DFT results

crystal	symmetry	system	method	remark	result
surface reaction CH₃CH(CH₃)NCHCHNC(CH₃)CH₃_ads → CH₃CH(CH₃)NCHCHNC(CH₂)CH₃_ads + H_ads on NiSi(111), Ni/Si termination	-	-	harmonic transition-state theory on optB88-vdW//rev-vdW-DF2	the same calculation in rev-vdW-DF2 missed its lab check on barriers; the surface itself rearranges	log10 of the forward rate constant in s⁻¹ (200 °C) 5.7; log10 of the forward rate constant in s⁻¹ (300 °C) 7.0; log10 of the forward rate constant in s⁻¹ (400 °C) 7.9
diamond-cubic Ge	Fd-3m	interstitial H, in its lowest form at each charge	DD-r2SCAN	-	relaxation volume (charge +1, Fermi level at the valence band top) 12.5 Å³; relaxation volume (charge +1, Fermi level at the conduction band bottom) 20.3 Å³; slope of the formation energy with tensile biaxial strain in the (001) plane (charge +1, Fermi level at the valence band top) -75 meV/%; slope of the formation energy with tensile strain under uniaxial stress along [110] (charge +1, Fermi level at the valence band top, minimum over orientations) -51 meV/%; slope of the formation energy with tensile strain under uniaxial stress along [110] (charge +1, Fermi level at the valence band top, maximum over orientations) -22 meV/%
amorphous phase of InGaZnO₄ (3 K/ps quench)	-	O atom (bonded to 1 In, 1 Ga and 1 Zn; 3.48 Å from the defect) at an O vacancy holding one H (charge -1; as H on metal; the missing O was bonded to 2 In and 1 Zn; nearest metals Zn at 1.4 Å, Ga at 1.5 Å, In at 2.4 Å, Zn at 2.9 Å and Zn at 3.5 Å)	r²SCAN	such values missed their lab check; a learned potential made the glass; metals trap two of the electrons, and in HSE06 such forms are almost never as stable as charge +1	quadrupole coupling C_Q of ¹⁷O 5.18 MHz; field-gradient asymmetry η 0.28
gallium oxide	C2/m, No. 12	β-Ga2O3 type, a > c > b, monoclinic angle 104°, pure shear stress on the (100) plane in the [011] direction	r²SCAN	-	volume change (at 21% shear strain) -0.3 %; volume change (at 21.9% shear strain) -0.1 %; volume change (at 22.3% shear strain) 0.0 %
clean (100) surface of TiN	-	reaction [C4H9S]* + ZrCl4 → Cl* + [C4H9S]ZrCl3* at a full inhibitor layer of butanethiol (bound by BuSH → C4H9S* + ½ H2; 5.6 per nm²), less one molecule per cell,, surface cell area 1.78 nm²	optB88-vdW//r2SCAN+rVV10	not checked against measurements; other bonds change too; the reference layer relaxed to a lower form	reaction energy (from the separated reactants to the separated products) 0.97 eV
gas-phase reaction Nb(N(CH3)2)5 → NbH(N(CH3)2)4 + CH3NCH2	-	-	CCSD(T)//PBE0-D3(BJ)	the same calculation in ωB97M-V missed its lab check on main-group barriers; the saddle lies below the separated products	activation enthalpy at 298 K (one step) 146.4 kJ/mol
Si(100)-(2×1), with one H on each dimer atom	-	reaction Si-H* + Ru(chd)(CO)3 → Si-Ru(CO)3(chd·H)* (Ru(chd)(CO)3 = tricarbonyl(1,3-cyclohexadiene)ruthenium), 1.18 nm² cell	HSE06-D3(BJ)//r2SCAN+rVV10	r2SCAN+rVV10 missed its lab check on barriers; the saddle may be that of another motion	activation barrier (from the adsorbed state) 1.20 eV; transition-state energy (relative to the separated reactants) 0.60 eV
the reaction CHNC(CH3)NC* → CNC(CH3)NC* + H* on Ru(0001)	-	-	optB88-vdW//rev-vdW-DF2	not checked against measurements	reaction energy (each species adsorbed separately) -0.22 eV
(0001)-oriented α-Al₂O₃ with a bare surface	-	band of the Al-O stretch of O bonded to two Al and Hf (mixed with the skeletal bend at Al bonded to six O; one mode per cell) at the reacting site after the step HfCl4 → HfCl3* + Cl*, 1.4 nm² surface cell	GGA-PBEsol	the product may have lower forms	mean length of the stretching bonds 1.788 Å
a-SiO₂ in the dried state (surface concentration of free OH: 1.4/nm²) with Si sites that are strained and exposed	-	reaction O-H* + HfCl4 → O-HfCl3* + HCl, surface cell area 1.45 nm²	HSE06-D3(BJ)//r2SCAN+rVV10	not checked against measurements; one patch of a glass that a learned potential made; the slab has a lower form	reaction energy (from the separated reactants to the adsorbed products) -0.94 eV; reaction energy (from the separated reactants to the separated products) -0.49 eV; desorption energy of the gaseous product 0.44 eV
ε1-Cu3Ge	Pmmn	with the a axis shorter than b	HSE06	not checked against measurements	Fermi surface area summed over both spins 32.1 Å⁻²; mean Fermi velocity 11.9 ×10⁵ m/s; density of states at the Fermi level 0.214 states/(eV atom)
gas-phase dissociative ionization e⁻ + SnCl4(OMe2) → SnCl3(OMe2) + Cl⁺ + 2 e⁻	-	-	r2SCAN-D4//ωB97X-D3(BJ)	not checked against measurements	thermochemical threshold energy at 0 K 16.39 eV